DFT results

When a B–B defect pair (B_N–B_N) in h-BN (at the measured lattice, charge -1, spin 1/2, about Cs symmetry, nucleus: B with 1 N at 1.38 Å and 2 B at 1.56 Å, 1.56 Å from the atom with the most spin) is calculated with hybrid DFT (HSE06) (remark: in a test radical the isotropic part was over 25% off the all-electron value), the ¹¹B isotropic HFCC is -13.5 MHz and the dipolar hyperfine coupling T of ¹¹B (A∥ = a_iso + 2T) is 6.59 MHz.